Simulation summary

## Ca₂N₂Cl in C2/c
DFT-PBEsol results
enthalpy of formation: -1.32 eV atom⁻¹

## HgSnS2 in R-3m
DFT (LDA) results
remark: doubtful: it includes the strain energy of another functional's geometry
enthalpy of formation: -0.35 eV atom⁻¹

## Au₂CuZn₄ in R3̄m
hybrid DFT (HSE06) results
remark: doubtful: it includes the strain energy of another functional's geometry
enthalpy of formation: -0.18 eV atom⁻¹

## Sc₅YN₆ in P2/m
DFT (r2SCAN) results
enthalpy of formation: -2.12 eV atom⁻¹

## Ga5P4As in R3m
r2SCAN+SOC results
enthalpy of formation: -0.51 eV atom⁻¹

## Ir3Ni2 in C2/m
PET-OMat-S (machine-learned potential) results
enthalpy of formation: -0.02 eV atom⁻¹

## In₄AlAsSb₄ in R3m
SOGGA results
enthalpy of formation: -0.03 eV atom⁻¹

## TiPtZn in P3̄m1
PBEsol+SOC results
remark: doubtful: it includes the strain energy of another functional's geometry
enthalpy of formation: -0.69 eV atom⁻¹

## half-Heusler ScPtSb
DFT-PBEsol results
enthalpy of formation: -1.18 eV atom⁻¹

## Be2SnZn2Se5 in Imm2
optB88-vdW results
enthalpy of formation: -0.64 eV atom⁻¹

## La₃YB₄S₁₂ in Pm
DFT-PBEsol results
enthalpy of formation: -1.14 eV atom⁻¹

## Ag4S3 in I41/amd
hybrid DFT (HSE06) results
enthalpy of formation: 0.03 eV atom⁻¹

## TiMoCu₂Ge₄ in P4mm
hybrid DFT (HSE06) results
remark: doubtful: it includes the strain energy of another functional's geometry
enthalpy of formation: -0.21 eV atom⁻¹

## KAg₃TiSe₄ in P4̄3m
DFT (r2SCAN) results
enthalpy of formation: -0.80 eV atom⁻¹

## Y₂Ni₂Si in Immm
PET-OMat-S (machine-learned potential) results
enthalpy of formation: -0.65 eV atom⁻¹

## CuHf2As3 in P-4m2
N12 results
enthalpy of formation: -0.71 eV atom⁻¹

## SnPbGe₃Si₃ in Pm
AM05 results
enthalpy of formation: 0.17 eV atom⁻¹

## ordered InTe₀.₅S₀.₅ in R3m
r2SCAN+D3(BJ)-ATM results
enthalpy of formation: -0.46 eV atom⁻¹

## In4P2AsSb in P3m1
PET-OMat-S (machine-learned potential) results
enthalpy of formation: -0.16 eV atom⁻¹

## Rb2RuO2Cl4 in I4/mmm
r2SCAN+D3(BJ) results
enthalpy of formation: -1.47 eV atom⁻¹

## BeCd₂STe₂ in P6₃mc
PET-OMat-S+D3(BJ) (machine-learned potential) results
enthalpy of formation: -0.43 eV atom⁻¹

## WMo2O8 in P-3m1
hybrid DFT (HSE06) results
remark: doubtful: it includes the strain energy of another functional's geometry
enthalpy of formation: -1.86 eV atom⁻¹

## YPdZn4 in R3m
DFT (r2SCAN) results
enthalpy of formation: -0.41 eV atom⁻¹

## ordered SnS₁.₇₅Te₀.₂₅ in Pm
DFT (LDA) results
remark: doubtful: it includes the strain energy of another functional's geometry
enthalpy of formation: -0.44 eV atom⁻¹